HgMg2S2Se (space group #8) by MACE-MPA-0 (machine-learned potential) -> bulk modulus K 50 GPa
ordered Na0.5Li0.5NbS3 (space group #146) by GGA-PBE -> volume 21.0 Å³/atom
MoNb3O8 (space group #65), -3% (100) biaxial strain by SevenNet-0 (machine-learned potential) -> strain-induced change in total energy 32.24 meV atom⁻¹, mean biaxial stress (tension positive) -15.35 GPa
OsGd2Li3 (space group #194) by PBE+U -> magnetic moment 2.45 μB/atom
Ti2ZrBa3O9 (space group #65), +1.6% [100] uniaxial strain, lateral dimensions fixed by PW91 (remark: doubtful: the result may have an error that comes from the set-up or the analysis) -> electron effective mass m* 0.67 m₀
Mo2CrTi3N6 (space group #174) by LAK -> magnetic moment 0.08 μB/atom
AlIn4N3P2 (space group #160) by revPBE -> density of states N(E) averaged over approximately E_F ± 0.2 eV 0.078 states/eV per atom
AlNbWN3 (space group #190) by PET-OMAD-S (machine-learned potential) -> volume 10.6 Å³/atom